First-principles data

## Rh$_2$Ni$_2$Mg$_3$In (space group Fmmm), +3% (100) biaxial strain
GGA-PBEsol results
lowest ω$_{opt}$(Γ) (< 0 if imaginary): 58.64 cm^-1

## TiGe$_3$C$_4$ (space group P3m1)
PET-MAD-S 1.6 (machine-learned potential) results
cell volume per atom: 12.3 Å3/atom

## Al4GaN5 (space group R-3m)
r2SCAN+D3(BJ) results
electron band mass: 0.44 m₀

## Ti$_3$NbPt$_2$ (space group P4/mmm)
GGA-PBEsol results
computed band gap: 0.00 eV

## Cs$_2$TlInTe$_2$ (space group Pm)
GW (G₀W₀@r2SCAN) results
computed band gap: 1.98 eV

## Sr$_2$AgMg (space group P4/mmm)
MACE-MPA-0 (machine-learned potential) results
E$_f$: -0.16 eV atom⁻¹

## ZrTiPt (space group Imma)
GGA-PBEsol results
intrinsic resistivity at 300 K: 62.6 micro-ohm cm

## Sn$_2$SiGe$_3$ (space group P3m1)
HSE results
computed band gap: 0.00 eV